Simulation summary

* Mo(110), with half a layer of O in threefold hollows (2×1), surface Mo atom (bonded to H, O and 10 Mo, and to S of the adsorbate; 1.1 Å below the adsorbate-free surface's top heavy atom) beside reacted MeSH (split into CH3S (on Mo) and H (on Mo)), coverage 0.89 per nm²: r2SCAN+rVV10 (remark: other products may be lower) d(Mo–H) 1.85 Å, d(Mo–O) 2.10 Å, shortest Mo–Mo bond length 2.66 Å, maximum bond distance r_max(Mo–Mo) 3.25 Å, length of the Mo-S bond to the adsorbed species 2.51 Å